DFT results

[HSE06] Au3Cu2Ag (space group C2/m) (remark: doubtful: the cell and its end members may not have kept one structure): mixing energy relative to AuCu and AuAg in the P4/mmm structure = 26.04 meV atom⁻¹